Simulation summary

According to DFT-HSE06, Ba6Sb2AsN (space group P21/c, #14) has a calculated band gap of 1.37 eV. According to r2SCAN+rVV10, SrAu2SnSe4 (space group I222, #23) has a bulk over shear modulus of 3.37, a longitudinal sound speed of 2.50 km/s, a transverse sound speed of 1.15 km/s, a mean sound speed of 1.30 km/s, a Debye temperature of 128 K and a minimum lattice thermal conductivity of 0.29 W/(m K). At the DFT-r2SCAN level, HfTaB4 (space group P6/mmm, #191) shows an electrons per atom (filled shells, Hf 5d) of 3.1, a band centre from the Fermi level (filled shells, Hf 5d) of -4.81 eV, an electrons per atom (filled shells, Ta 5d) of 3.9, a band centre from the Fermi level (filled shells, Ta 5d) of -4.97 eV, an electrons per atom (filled shells, B 2p) of 2.5 and a band centre from the Fermi level (filled shells, B 2p) of -6.30 eV. According to DFT-r2SCAN, Sc5Mg4Cu (space group P4/mmm, #123) has an interband ε2 (0.5 eV) of 51, an interband ε2 (0.75 eV) of 32, an interband ε2 (1 eV) of 27, an interband ε2 (1.25 eV) of 23, an interband ε2 (1.5 eV) of 19 and an interband ε2 (2 eV) of 14. At the DFT-r2SCAN level, Ca5AgZn2 (space group I4/mcm) shows an elastic constant (C11) of 46.7 GPa, an elastic constant (C12) of 20.4 GPa, an elastic constant (C13) of 26.0 GPa, an elastic constant (C33) of 35.3 GPa, an elastic constant (C44) of 15.7 GPa and an elastic constant (C66) of 15.1 GPa. At the r2SCAN+rVV10 level, BiXeF9 (space group P-1, #2) shows a quadrupole coupling size (Xe) of 713 MHz and a highest NQR line (Xe) of 357 MHz. At the DFT-r2SCAN level, CdIr2F12 (space group C2/c, #15) shows an energy above hull of 0.0 meV/atom, a cohesive energy of 3.55 eV/atom, a density of 5.70 g/cm³ and a formation energy with spin-orbit coupling of -1.853 eV/atom. At the r2SCAN+U level, YMnO3 (space group P63cm) shows a mean Bader basin volume (Y) of 11.9 Å³, a mean Bader basin volume (Mn) of 9.3 Å³ and a mean Bader basin volume (O) of 13.7 Å³. According to DFT-r2SCAN, CaRhIrP2 (space group P3221) has a hole mass (in the ab plane) of 1.6 m_e and a hole mass (along c) of 0.70 m_e. According to DFT-r2SCAN, Ba5RhPd (space group C2/c, #15) has an electrons per atom (filled shells, Ba 5p) of 6.0, a band centre from the Fermi level (filled shells, Ba 5p) of -14.20 eV, an electrons per atom (filled shells, Rh 4d) of 9.1, a band centre from the Fermi level (filled shells, Rh 4d) of -1.90 eV, an electrons per atom (filled shells, Pd 4d) of 9.7 and a band centre from the Fermi level (filled shells, Pd 4d) of -2.60 eV. According to DFT-r2SCAN, HfCo2Zn (space group Fm-3m) has a states at the Fermi level per eV per atom of its element (Hf 5d) of 0.38, a states at the Fermi level per eV per atom of its element (Co 3d) of 0.41 and a states at the Fermi level per eV per atom of its element (Zn 3d) of 0.018. According to r2SCAN+rVV10 shifted to the HSE06 gap, TlGaTe2 (space group I4/mcm) has a refractive index at 589 nm (across c) of 4.02 and a refractive index at 589 nm (along c) of 4.52. According to DFT-r2SCAN, Y2Pd3Ge4 (space group Cmce, #64) has a formation energy of -0.76 eV per atom. According to DFT-HSE06, delafossite CuAlO2 (space group R-3m) has a calculated least direct gap of 3.98 eV and a calculated band gap with spin-orbit coupling of 3.49 eV. According to DFT-r2SCAN, URhPO (space group P4/nmm, #129) has a site moments (U) of 1.85 μB, a site moments (Rh) of 0.05 μB and a site moments (O) of -0.05 μB. At the r2SCAN+U level, CuCoF4 (space group I4/mcm) shows a magnetisation of 0.37 T.